{"compound": "CoScC₂", "space_group": "P4/nmm", "system": "face: (1 1 0)", "method": "DFT-r2SCAN", "E_surf of the energetically most favourable (110) termination [J m-2]": 1.06, "(110) work function for the energetically most favorable termination [eV]": 3.20}
{"compound": "Zn₉Pt₂Ba(101) surface", "space_group": "I4₁/amd", "method": "DFT-r2SCAN", "specific surface energy [J m-2]": 1.0}
{"compound": "MgNi4O8", "space_group": "R-3m", "method": "DFT-r2SCAN", "largest atomic magnetic moment [Bohr magnetons]": 1.67, "spontaneous magnetization [T]": 0.00, "magnetic energy difference ΔE = E_other − EFM (lowest-energy other order) [meV per magnetic atom]": -9}
{"compound": "In₂SrAs₂", "space_group": "P6₃/mmc", "method": "DFT-r2SCAN", "calculated density [g cm⁻³]": 5.44, "ΔE vs. competing phases [meV atom⁻¹]": -62, "cohesive energy Ec [eV/atom]": 3.27}
{"compound": "Nb₂La₃N₆", "space_group": "I4/mmm", "method": "r2SCAN, for its lowest face", "γs [J m-2]": 1.08, "electron work function [eV]": 2.00}
{"compound": "Ga₂Mg₃Se₆", "space_group": "R3", "method": "DFT-r2SCAN", "bulk modulus B0 [GPa]": 36}
{"compound": "SnInAgSe₄(110) surface", "space_group": "I4̄", "method": "HSE06, as a correction to r2SCAN+rVV10", "remark": "a learned potential puts a cut that couldn't be used 0.12 J/m² lower", "HSE06 ionization potential of the most stable surface [eV]": 6.06, "E_vac − EC (HSE06) [eV]": 4.47}
{"compound": "Pd₂LaGe(100) surface", "space_group": "Pnma", "method": "DFT-r2SCAN", "specific surface energy [J m-2]": 1.1}